| formula | case | functional | remark | effective coordination number CN_eff for cation plane 1, starting from the surface with positive polarization charge | effective coordination number CN_eff for cation plane 2, starting from the surface with positive polarization charge | effective coordination number CN_eff for cation plane 3, starting from the surface with positive polarization charge | effective coordination number CN_eff for cation plane 4, starting from the surface with positive polarization charge | effective coordination number CN_eff for cation plane 5, starting from the surface with positive polarization charge | effective coordination number CN_eff for cation plane 6, starting from the surface with positive polarization charge |
|---|---|---|---|---|---|---|---|---|---|
| vacuum-separated HfO2 (111) slab containing 10 cation planes and constructed from the non-centrosymmetric orthorhombic structure (space group Pca2_1) | polar axis c, with 1 × (OH⁻ added on the positive face and H⁺ added on the negative face) per 45 Å² cell | r2SCAN+rVV10 | not checked against measurements | 6.1 | 6.8 | 6.8 | 6.8 | 6.8 | 6.8 |